Calculated properties

reaction Al(N(CH3)2)(EtCp)* → Al(N(CH3)2)* + (EtCp)* on Al/Ir-terminated IrAl(110) by harmonic transition-state theory on rev-vdW-DF2 (remark: this method missed its lab check on barriers) => base-10 logarithm of the forward reaction rate constant in s⁻¹ at 200 °C 9.1, base-10 logarithm of the forward reaction rate constant in s⁻¹ at 300 °C 9.9, base-10 logarithm of the forward reaction rate constant in s⁻¹ at 400 °C 10.4, lg(k_rev/s⁻¹) at 300 °C, site-normalised, unit coverages 8.2